Calculated properties

1. interstitial H in amorphous InGaZnO4 of low density (5.53 g/cm³), 168-atom sample no. 2: HSE06 + transition-state theory with r2SCAN prefactors (remark: a learned potential made the glass; the activation energy is too high, to judge by measurements) log10 of the defect's diffusivity in cm²/s (charge +1, at 100 °C) -18.4, log10 of the defect's diffusivity in cm²/s (charge +1, at 200 °C) -15.0, log10 of the defect's diffusivity in cm²/s (charge +1, at 300 °C) -12.7
2. interstitial hydrogen in amorphous indium tungsten oxide (In:W = 14:1), 156-atom supercell, sample 2: HISS + transition-state theory with r2SCAN prefactors (remark: a learned potential made the glass; the activation energy is too high, to judge by measurements on In-Ga-Zn oxides) log10 of the defect's diffusivity in cm²/s (charge +1, at 100 °C) -15.8, log10 of the defect's diffusivity in cm²/s (charge +1, at 200 °C) -12.7, log10 of the defect's diffusivity in cm²/s (charge +1, at 300 °C) -10.6, log10 of the defect's diffusivity in cm²/s (charge +1, at 400 °C) -9.2